[r²SCAN shifted to the HSE06 gap + SOC] sodium thorium uranium nitride (Na2ThUN4) (P2/m): static index of refraction (electronic only) = 2.50, ion-clamped dielectric constant = 6.27, refractive index at 589 nm = 2.74, zero-frequency electronic birefringence Δn(0) = 0.506, birefringence Δn at 589 nm = 0.640, absorption threshold for vertical transitions at α = 1 μm⁻¹ = 2.31 eV